DFT-PBEsol predicts that CuInPtSn (P3m1, no. 156) has a calculated energy gap of 0.0 eV.
GW (G0W0@r²SCAN) predicts that HoTaO4 (P2/c) (remark: 4f levels left out) has a calculated energy gap of 6.3 eV.
DFT (r2SCAN) gives LaO12Sb5 (R-3m, no. 166) a calculated energy gap of 3.9 eV.
rev-vdW-DF2 gives Br4GaLi (Cmcm, no. 63) a calculated energy gap of 2.7 eV.
hybrid DFT (HSE06) gives BeC2Li2N4 (P4_2/nnm, no. 134) a calculated energy gap of 5.3 eV.
rev-vdW-DF2 predicts that Sr2IrN3 (Immm) has a calculated energy gap of 0.0 eV.
DD-r²SCANH with spin-orbit coupling predicts that Sr3CdZn5O9 (Cc) has a calculated energy gap of 4.0 eV.
DFT (r2SCAN) gives Ac2BiI (R-3m, no. 166) a calculated energy gap of 0.0 eV.